{"formula": "hcp Ru(10-11) after random deposition of 16.2 O atoms per nm² and a subsequent anneal", "case": "mean of 2 samples, cut with its top layer 0.34 Å above the next, 105 Å² surface cell", "xc": "r2SCAN meta-GGA", "mean Ru-O nearest-neighbour distance for bonds between added atoms and the substrate [angstrom]": 1.98}
{"formula": "single O adsorbate per surface cell on the (110) surface of CsCl-type RuSi", "case": "lateral cell area of 96 Å²", "xc": "r2SCAN meta-GGA", "mean Ru-O nearest-neighbour distance for bonds between added atoms and the substrate [angstrom]": 2.17, "mean Si-O nearest-neighbour distance for bonds between added atoms and the substrate [angstrom]": 1.64}
{"formula": "hcp Ru(10-11) with a thin melt-quenched RuO2 overlayer", "case": "overlayer of 43 atoms/nm², averaged over 2 samples, substrate cut with a first interlayer spacing of 0.34 Å, surface cell area 105 Å²", "xc": "r2SCAN meta-GGA", "remark": "a learned potential made the layer", "mean Ru-O nearest-neighbour distance for bonds between added atoms and the substrate [angstrom]": 2.04, "average bond distance from added ruthenium atoms to neighbouring substrate ruthenium atoms [angstrom]": 2.96}